{"compound": "In-Ga-Zn oxide (amorphous, 4:2:3 metal atomic ratio)", "system": "In atom (bonded to 5 O; to 6 O without the defect; 2.18 Å from the defect) at an O vacancy holding one H (charge -1; as H on metal; the missing O was bonded to 3 In and 1 Zn; nearest metals In at 1.9 Å, In at 2.2 Å, In at 2.2 Å, In at 2.4 Å and Zn at 2.9 Å)", "method": "r2SCAN", "remark": "not checked against measurements; a learned potential made the glass; it may ionize in a larger cell; metals trap two of the electrons, and in HSE06 such forms are almost never as stable as charge +1; without the cell's charged background, about 0.2 eV higher per unit of positive charge; with the core hole its sign may differ", "initial-state contribution to the In 1s binding energy shift from the average over In atoms in the defect-free film [eV]": -0.24, "initial-state chemical shift of the In 1s XPS binding energy from the same atom's defect-free value [eV]": 0.31}
{"compound": "Ru", "space_group": "Fm-3m", "system": "Pd on Ru's site at the coherent twin boundary on (111)", "method": "PBEsol on r2SCAN geometries", "remark": "not checked against measurements; the reference site may not be converged", "segregation energy at the site closest to the fault plane (negative = bound) [eV]": 0.246, "segregation energy at the lowest-energy site near the fault (negative = bound) [eV]": -0.063}